compound  symmetry  system  method  remark  result
Mn2TiS4  C2/m  -  r2SCAN  -  critical temperature for antiferromagnetic order 68 K; mean-field critical temperature 170 K; energy span of the magnon dispersion 19 meV
TaNb$_4$Pt  P2$_1$/m  -  r2SCAN  -  asymmetry parameter of the electric field gradient at Ta 0.28; principal EFG component V$_{zz}$ at the Pt site 3.61 ×10²¹ V/m²; asymmetry parameter of the electric field gradient at Pt 0.28
VCo$_2$Pt$_8$  C2/m  -  r2SCAN  -  magnitude of the Co quadrupole coupling constant 18.7 MHz; position of the highest-frequency peak in the cobalt NQR spectrum 3.87 MHz
Bi$_3$InSe$_6$  R3m  electrons in the conduction band  HSE06 + SOC  -  peak τ-scaled power factor σS²/τ at 900 K under the constraint abs(S) ≥ 100 μV K⁻¹ 6.8 ×10¹⁰ W/(m K² s)
Fe$_6$Co  R$\bar{3}$  -  r2SCAN  -  elastic shear modulus 60.3 GPa; Young's modulus of elasticity 163 GPa; universal anisotropy factor A$_U$ 2.3
rhombohedral LaAlO$_3$  -  aluminum–oxygen divacancy (V$_\text{Al}$–V$_\text{O}$)  HSE06  the host may rearrange around v_Al–v_O(+2); the host may rearrange around v_Al–v_O(+1); a level of v_Al–v_O may be missing  ε(+2/+1) − E$_v$ 0.94 eV; E$_c$ − ε(+2/+1) 4.52 eV
CrAs$_2$F  P$\bar{1}$  -  r2SCAN  -  cell volume per atom 18.4 Å³ per atom
Pd2AuIn2  P4/mbm  -  r2SCAN  -  principal EFG component V$_{zz}$ at the Au site 16.9 ×10²¹ V/m²; asymmetry parameter of the electric field gradient at Au 0.00